Computed values

DFT-HSE06 gives Ba6CeO8 in Fm-3m a calculated minimum vertical gap between the valence and conduction bands of 4.22 eV. DFT-HSE06 predicts that baddeleyite-type O<sub>2</sub>Ti has a calculated minimum vertical gap between the valence and conduction bands of 4.02 eV, a density ρ of 4.61 g/cm³ and a signed distance to the hull of all other phases (positive above) of 72 meV per atom. In the lab, it shows a density of 4.72 g/cm³ (akaogiite). In the lab, O2Ti (anatase, I41/amd) shows a smallest direct gap of 3.5 eV.